We ran RPBE on rescaled rev-vdW-DF2 geometries on inward diffusion of H at the Ni-terminated δ-Ni2Si(100) surface (axes b < a < c, 1.9 H atoms/nm², from its most stable site on the surface to that up to 2.15 Å deep) (remark: not checked against measurements) and found that its overall energy barrier without zero-point correction is 1.02 eV.